Simulation summary

Compound & Space group & Case & Method & Remark & Result \\
\hline
H loss from SiH$_{3}$Cl* to give SiH$_{2}$Cl* and H* on Si-terminated C49-TiSi$_{2}$(021) (a axis shortest, b axis longest) & - & - & harmonic transition-state theory on r2SCAN+rVV10//rev-vdW-DF2 & the same calculation in rev-vdW-DF2 missed its lab check on barriers; the saddle has no imaginary mode on a rigid slab & log10 of the forward rate constant in s⁻¹ (200 °C) 11.3; log10 of the forward rate constant in s⁻¹ (300 °C) 11.5; log10 of the forward rate constant in s⁻¹ (400 °C) 11.6; log10 of the backward rate constant in s⁻¹ (300 °C, per site at unit coverages) 1.6; log10 of the reaction probability per collision from the gas (300 °C) -1.2 \\
an extra W atom in amorphous Ti42C17N41 & - & relaxed from the largest voids, mean over sites & RPBE on r2SCAN geometries & not checked against measurements; a learned potential made the glass; the glass settled further at some sites & solution energy (against bulk W) 1.13 eV \\
fluorite PtAl$_{2}$(110) slab carrying one F adatom per surface supercell & - & surface unit cell of area 148 Å² & LAK + Boltzmann transport & the same calculation in r2SCAN missed its lab check on pure metals & diffuseness 1 - p of electron scattering (share of drift momentum lost, 0 if specular) 0.451; added resistivity times thickness per surface of a thick film (averaged over current directions) 6.56 μΩ cm nm; added resistivity times thickness per surface of a thick film (current along [1-10]) 5.67 μΩ cm nm; added resistivity times thickness per surface of a thick film (current along [001]) 7.45 μΩ cm nm; diffuse-scattering cross-section per defect 14.1 Å²; rise in resistivity times thickness over the clean surface's, scaled to one defect per nm² 2.06 μΩ cm nm \\
aqueous cleavage of the Si-N bond of Si(OH)3-NH2 (a cluster model of silicon nitride) by water (helped by NH4⁺) & - & 3 extra explicit H2O, [etchant] = 1 M, associative pathway & ωB97M-V/SMD//B3LYP-D4 & this method missed its lab check & Gibbs energy of the reactant complex relative to the separated reactants (25 °C) 25.3 kJ/mol; Gibbs energy of the first transition state relative to the separated reactants (Si-O forms and H transfer, 25 °C) 37.7 kJ/mol; Gibbs energy of the first intermediate relative to the separated reactants (adduct, 25 °C) 29.9 kJ/mol; Gibbs energy of the second transition state relative to the separated reactants (2 H transfers, 25 °C) 31.5 kJ/mol; Gibbs energy of the second intermediate relative to the separated reactants (adduct, 25 °C) -3.0 kJ/mol; Gibbs energy of the third transition state relative to the separated reactants (Si-N breaks, 25 °C) 9.5 kJ/mol \\
scission of chemisorbed OSiO into adsorbed SiO and adsorbed O on CsCl-type RuSi(110) with Ru/Si termination & - & - & harmonic transition-state theory on r2SCAN+rVV10//rev-vdW-DF2 & the same calculation in rev-vdW-DF2 missed its lab check on barriers; the surface itself rearranges; a pose that displaces a surface atom is lower & log10 of the forward rate constant in s⁻¹ (200 °C) 0.9; log10 of the forward rate constant in s⁻¹ (300 °C) 3.1; log10 of the forward rate constant in s⁻¹ (400 °C) 4.6 \\
P at the (10$\bar{1}$2)[1$\bar{2}$10] symmetric tilt grain boundary in hcp Ru & - & substitutional solute on the Ru site, 1.46 atoms nm⁻² & r2SCAN & - & shortest P-Ru distance 2.47 Å; Bader charge of the P solute -0.32 e; expansion normal to the boundary, relative to the clean one -0.06 Å \\
4H-SiC & P63mc & Sn migration by the vacancy mechanism, path: the lowest for long-range travel within one plane, on Si's site, paired with a vacancy of Si, charge -2 & PBEsol & not checked against measurements & migration barrier 2.72 eV \\
interstitial N at the coincidence interface of Al3Sc(111) with Si-terminated 3C-SiC(111) & - & one solute per 1.16 nm² of interface, lattice-matched at 4:13 surface cells with a 13.9° twist, mismatch strain of 4.1% and 4.1% taken up by SiC & RPBE & the same calculation in r2SCAN missed its lab check; an idealized interface, with no sites tried inside the SiC; the conductor would break within itself first; includes a transfer of charge that parted faces wouldn't have & Rice-Wang change in the work of separation per solute atom (negative if embrittling) (solute on the SiC fracture surface) 1.00 eV \\